Computed values

formula & case & method & remark & result \\
\hline
amorphous SiO$_{2}$ surface bearing 4.1 OH groups per nm² & reaction C6H6O3P* + H* → PhPO3H2 at a full inhibitor layer of phenylphosphonic acid (bound by PhPO3H2 + OH* → PC6H6O3* + H2O; 3.4 per nm²), 1.45 nm² surface unit cell & r2SCAN+rVV10 & one patch of a glass that a learned potential made; the saddle may be that of another motion; the slab has a lower form & H-O distance at the transition state (a bond that the reaction forms) 0.97 Å; O-Si distance at the transition state (a bond that the reaction forms) 1.67 Å; O-H distance at the transition state (a bond that the reaction breaks) 2.77 Å; O-Si distance at the transition state (a bond that the reaction breaks) 4.15 Å; lower bound on the transition state's imaginary frequency 74 cm-1; zero-point correction to the activation barrier -0.02 eV \\
bare TiN(100) & reaction [C8H17O3P]H* + MoO2Cl2 → [C8H17O3P]MoOCl2(OH)* at a full inhibitor layer of octylphosphonic acid (bound by OctPO3H2 → PC8H18O3* + ½ H2; 5.0 per nm²), 1.78 nm² cell & r2SCAN+rVV10 & not checked against measurements; the top may be a constrained point on the way into the layer; the top may be too high & transition-state energy (relative to the separated reactants) -0.38 eV \\
clean tungsten (110) surface & MoCl5 adsorbed on a full inhibitor layer of butanethiol (bound by BuSH → C4H9S* + ½ H2; 6.1 per nm²), 1.48 nm² surface unit cell & r2SCAN+rVV10 & not checked against measurements; the adsorbed precursor is ionized, so this holds only at about one per cell & molecular adsorption energy (negative if bound) -1.62 eV \\
amorphous HfO$_{2}$ surface bearing 6.7 OH groups per nm² & reaction LaCp3 → La(C5H5)2* + C5H5* (LaCp3 = tris(cyclopentadienyl)lanthanum), A = 1.19 nm², P = 10 Pa & transition-state theory on r2SCAN+rVV10 & this method missed its lab check on sticking probabilities; one patch of a glass that a learned potential made; with estimated vibrations & log10 of the prefactor of the reaction from the adsorbed state in s⁻¹ (250 °C) 12.6; log10 of the rate constant of the reaction from the adsorbed state in s⁻¹ (250 °C) 5.8 \\
clean ruthenium (0001) surface & bis(hexafluoroacetylacetonato)copper adsorbed, 1.57 nm² surface unit cell & transition-state theory on r2SCAN+rVV10 & crowded by its periodic images; the adsorbed molecule has a nearly broken bond & Arrhenius activation energy of molecular desorption (250 °C) 5.60 eV; log10 of the prefactor of molecular desorption in s⁻¹ (250 °C) 21.7; log10 of the rate constant of molecular desorption in s⁻¹ (150 °C) -45.1; log10 of the rate constant of molecular desorption in s⁻¹ (250 °C) -32.3; log10 of the rate constant of molecular desorption in s⁻¹ (350 °C) -23.6; log10 of the rate constant of molecular desorption in s⁻¹ (450 °C) -17.4 \\